Calculated properties

Cd4ZnSSe4 (R3m) | MACE-MPA-0 (machine-learned potential) | lowest optical phonon at the zone centre (negative if imaginary) 24.12 cm⁻¹
tetragonal Ba2Sn intermetallic (I4/mmm) | DFT-HSE06 (remark: doubtful: it relaxed to a cell whose proportions differ from the given one's by over 8%) | lowest optical phonon at the zone centre (negative if imaginary) 56.19 cm⁻¹
Mg6S5 (C2/m) | PET-MAD-S 1.6+D3(BJ) (machine-learned potential) | lowest optical phonon at the zone centre (negative if imaginary) 102.1 cm⁻¹ | mean lattice thermal conductivity at 300 K 3.549 W/(m K) | mean lattice thermal conductivity at 300 K with a single isotope of each element 3.585 W/(m K)
rhombohedral Ba2CuAl intermetallic (R3m) | DFT-PBEsol | lowest optical phonon at the zone centre (negative if imaginary) 53.92 cm⁻¹ | resistivity from phonons at 300 K (in the basal plane) 60.51 μΩ cm | resistivity from phonons at 300 K (along c) 93.65 μΩ cm | electron-phonon coupling constant λ 0.273 | electrons' mean free path at 300 K 7.055 nm
tetragonal ZnAl2S4 (zinc thioaluminate) (P-42m) | DFT-HSE06 | lowest optical phonon at the zone centre (negative if imaginary) 116.4 cm⁻¹
Ba2Au3Ga (Pmm2) | MACE-MPA-0 (machine-learned potential) | lowest optical phonon at the zone centre (negative if imaginary) 42.49 cm⁻¹
MnHfO3 (R-3), on the lattice of MnPtO3 | DFT-PBEsol | lowest optical phonon at the zone centre (negative if imaginary) 122.7 cm⁻¹
hexagonal BaCdOS (P63mc) | SevenNet-l3i5 (machine-learned potential) | lowest optical phonon at the zone centre (negative if imaginary) 41.76 cm⁻¹
hexagonal CuZrSn intermetallic (P63mc) | DFT-PBEsol | lowest optical phonon at the zone centre (negative if imaginary) 89.95 cm⁻¹ | resistivity from phonons at 300 K (in the basal plane) 111.4 μΩ cm | resistivity from phonons at 300 K (along c) 22.93 μΩ cm | electron-phonon coupling constant λ 0.344 | electrons' mean free path at 300 K 5.717 nm
tetragonal scandium copper sulfide (ScCuS2) (P-421m) | r2SCAN+D3(BJ) | lowest optical phonon at the zone centre (negative if imaginary) 84.50 cm⁻¹
TiAuZn2 (Fm-3m) | DFT-PBEsol | lowest optical phonon at the zone centre (negative if imaginary) 122.8 cm⁻¹ | electron-phonon coupling constant λ 0.536 | electrons' mean free path at 300 K 2.987 nm
orthorhombic CO2 (carbon dioxide) (Pnma), 1 GPa | PET-OMAD-S+D3(BJ) (machine-learned potential) | lowest optical phonon at the zone centre (negative if imaginary) 41.11 cm⁻¹